{"compound": "GaN", "system": "F at an interstitial site next to N-site P (Fᵢ–P(N)), charge -1, Cs symmetry, local vibrational mode: the 6th highest of 9, mostly of atoms other than the defect's F, in a phonon gap", "method": "DFT (r2SCAN)", "remark": "the structure may be metastable in r2SCAN", "kinetic energy distribution (KED) fraction for one phosphorus atom 2.37 Å from the defect's fluorine": 0.70, "fractional contribution to the mode kinetic energy from a Ga atom in the neighbourhood of the defect": 0.14, "kinetic energy distribution (KED) fraction for one gallium atom 2.12 Å from the defect's fluorine": 0.09}